Calculations on tetragonal CoAu2Al2 in I4/mmm (keeping the CoCu2Al2 lattice) with DFT-PBEsol yield a mean distance to the nearest neighbour of 2.579 Å and a mean distance from the Au site to its 12 nearest neighbours of 2.620 Å.
With DFT-PBEsol, we obtain for orthorhombic TaNbN2 in Imm2 (-3% biaxial strain parallel to (001), zero out-of-plane strain) a mean distance to the nearest neighbour of 2.155 Å, a shortest distance from N to its first shell of neighbours of 2.151 Å and a longest distance from N to its first shell of neighbours of 2.223 Å.
Calculations on hexagonal FeCo4Ni in P6/mmm (keeping the FeCo4Pt lattice) with DFT-PBEsol yield a mean distance to the nearest neighbour of 2.370 Å and a mean distance from the Ni site to its 14 nearest neighbours of 2.610 Å.
Calculations on β-lithium orthotantalate in C2/c ([100] axis strained by -3%, remaining dimensions unchanged) with hybrid DFT (HSE06) yield a mean distance to the nearest neighbour of 1.959 Å, a shortest distance from Li to its first shell of neighbours of 1.997 Å and a longest distance from Li to its first shell of neighbours of 2.222 Å.
Calculations on corundum-type gallium(III) oxide (sheared by +2.25% between the [0001] and [11-20] axes) with hybrid DFT (HSE06) yield a mean distance to the nearest neighbour of 1.921 Å, a shortest distance from O to its first shell of neighbours of 1.916 Å and a longest distance from O to its first shell of neighbours of 2.109 Å.
With DFT (r2SCAN), we obtain for hexagonal Cs3Bi (cesium bismuthide) in P63/mmc (keeping the Fr3Bi lattice) a mean distance to the nearest neighbour of 4.013 Å and a mean distance from the Cs site to its first shell of neighbours of 4.362 Å.
Calculations on monoclinic Sc4GeSe3 in P2/c (-3% biaxial strain parallel to (001), zero out-of-plane strain) with DFT (r2SCAN) yield a mean distance to the nearest neighbour of 2.644 Å, a shortest distance from Sc to its first shell of neighbours of 2.611 Å and a longest distance from Sc to its first shell of neighbours of 2.761 Å.
Calculations on tetragonal Ba2Al7Sn in P-4m2 (keeping the Ba2Ga7Sn lattice) with DFT (r2SCAN) yield a mean distance to the nearest neighbour of 2.834 Å and a mean distance from the Al site to its first shell of neighbours of 2.705 Å.
With DFT-PBEsol, we obtain for MoFeIrPb in R3m (on the lattice of MoFeIrGe) a mean distance to the nearest neighbour of 2.595 Å and a mean distance from the Pb site to its 8 nearest neighbours of 2.599 Å.
With DFT (r2SCAN), we obtain for trigonal ScSiIO6 in P312 (remark: doubtful: two programs disagree under PBEsol) a mean distance to the nearest neighbour of 1.892 Å.
With hybrid DFT (HSE06), we obtain for CsRbPtH4 in I-4m2 (+2% uniaxial strain along [100], other dimensions held) a mean distance to the nearest neighbour of 2.065 Å, a shortest distance from Cs to its first shell of neighbours of 3.106 Å and a longest distance from Cs to its first shell of neighbours of 3.116 Å.
With hybrid DFT (HSE06), we obtain for monoclinic In8AlGaP6Sb4 in C2 (sheared by +3% between the [100] and [010] axes) a mean distance to the nearest neighbour of 2.593 Å, a shortest distance from Sb to its first shell of neighbours of 2.625 Å and a longest distance from Sb to its first shell of neighbours of 2.785 Å.
Calculations on monoclinic PrVOSe2 in C2/m (-1.5% biaxial strain parallel to (001), zero out-of-plane strain) with DFT-PBEsol yield a mean distance to the nearest neighbour of 2.292 Å, a shortest distance from V to its first shell of neighbours of 1.945 Å and a longest distance from V to its first shell of neighbours of 2.521 Å.
With r²SCAN+D3(BJ), we obtain for monoclinic PdNb2S6 in C2/m ([010] axis strained by +2%, remaining dimensions unchanged) a mean distance to the nearest neighbour of 2.405 Å, a shortest distance from Pd to its first shell of neighbours of 2.327 Å and a longest distance from Pd to its first shell of neighbours of 2.340 Å.
With DFT (r2SCAN), we obtain for monoclinic niobium ditelluride ([010] axis strained by +2.25%, remaining dimensions unchanged) a mean distance to the nearest neighbour of 2.756 Å, a shortest distance from Nb to its first shell of neighbours of 2.678 Å and a longest distance from Nb to its first shell of neighbours of 2.937 Å.
Calculations on PbHfO3 in Ima2 (+3% shear strain between [001] and [010]) with hybrid DFT (HSE06) yield a mean distance to the nearest neighbour of 2.112 Å, a shortest distance from O to its first shell of neighbours of 2.016 Å and a longest distance from O to its first shell of neighbours of 2.509 Å.
Calculations on tetragonal Ba4CuO5 in I4/m (keeping the Ca4CuO5 lattice) with DFT (r2SCAN) yield a mean distance to the nearest neighbour of 2.100 Å and a mean distance from the Ba site to its 6 nearest neighbours of 2.468 Å.
Calculations on monoclinic VPtSe2Te2 in Cm (120-degree spiral spin configuration) with rVV10 yield a mean distance to the nearest neighbour of 2.555 Å.
Calculations on tetragonal TiPt8 in I4/mmm ([001] axis strained by +1%, remaining dimensions unchanged) with DFT (r2SCAN) yield a mean distance to the nearest neighbour of 2.730 Å, a shortest distance from Ti to its first shell of neighbours of 2.748 Å and a longest distance from Ti to its first shell of neighbours of 2.753 Å.
With DFT-PBEsol, we obtain for Eu2SiN2O2 in P-3m1 (on the lattice of Eu2CN2O2) a mean distance to the nearest neighbour of 1.944 Å and a mean distance from the Si site to its 2 nearest neighbours of 1.588 Å.
With DFT-PBEsol, we obtain for monoclinic Rb2BaPb2Te4 in C2/m (keeping the Cs2BaPb2Te4 lattice) a mean distance to the nearest neighbour of 3.212 Å and a mean distance from the Rb site to its 14 nearest neighbours of 4.216 Å.
Calculations on tetragonal La3Si2 in P4/mbm (keeping the Pu3Si2 lattice) with DFT-PBEsol yield a mean distance to the nearest neighbour of 2.697 Å and a mean distance from the La site to its first shell of neighbours of 2.964 Å.
With DFT-PBEsol, we obtain for tetragonal MnNi5Fe2 in I4/mmm (-3% biaxial strain parallel to (001), zero out-of-plane strain) a mean distance to the nearest neighbour of 2.406 Å, a shortest distance from Ni to its first shell of neighbours of 2.406 Å and a longest distance from Ni to its first shell of neighbours of 2.457 Å.
Calculations on Ba4Pt in Pm-3m (+1.5% biaxial strain in the (001) plane, other dimensions held) with DFT (r2SCAN) yield a mean distance to the nearest neighbour of 3.478 Å, a shortest distance from Pt to its first shell of neighbours of 3.188 Å and a longest distance from Pt to its first shell of neighbours of 3.236 Å.
Calculations on tetragonal MnPb2 in I4/mcm (keeping the MnSn2 lattice) with DFT-PBEsol yield a mean distance to the nearest neighbour of 2.732 Å and a mean distance from the Pb site to its 15 nearest neighbours of 3.177 Å.
With DFT (r2SCAN), we obtain for La4SbS7 in P-4m2 (on the lattice of La4AsS7) a mean distance to the nearest neighbour of 2.892 Å and a mean distance from the Sb site to its 8 nearest neighbours of 3.080 Å.
With DFT (r2SCAN), we obtain for cubic Mo3Fe in Pm-3n (keeping the V3Fe lattice) a mean distance to the nearest neighbour of 2.376 Å and a mean distance from the Mo site to its 14 nearest neighbours of 2.682 Å.
With DFT (r2SCAN), we obtain for Tl2GeSe3 in P-1 (+1.5% biaxial strain in the (001) plane, other dimensions held) a mean distance to the nearest neighbour of 2.614 Å, a shortest distance from Ge to its first shell of neighbours of 2.320 Å and a longest distance from Ge to its first shell of neighbours of 2.420 Å.
With DFT (r2SCAN), we obtain for rhombohedral CdIrF6 in R-3 (keeping the HgIrF6 lattice) a mean distance to the nearest neighbour of 1.981 Å and a mean distance from the Cd site to its 6 nearest neighbours of 2.239 Å.
With DFT (r2SCAN), we obtain for trigonal TiNb3CN3 in P3m1 (+1.6% biaxial strain parallel to (0001), zero out-of-plane strain) a mean distance to the nearest neighbour of 2.194 Å, a shortest distance from Ti to its first shell of neighbours of 2.127 Å and a longest distance from Ti to its first shell of neighbours of 2.304 Å.
With DFT (r2SCAN), we obtain for tetragonal Sc4PSe3 in I4/mmm (keeping the Sc4AsSe3 lattice) a mean distance to the nearest neighbour of 2.657 Å and a mean distance from the P site to its 6 nearest neighbours of 2.663 Å.
Calculations on Sc5Co4Ge in P4/mmm (on the lattice of Sc5Co4Sn) with DFT-PBEsol yield a mean distance to the nearest neighbour of 2.724 Å and a mean distance from the Ge site to its 12 nearest neighbours of 3.037 Å.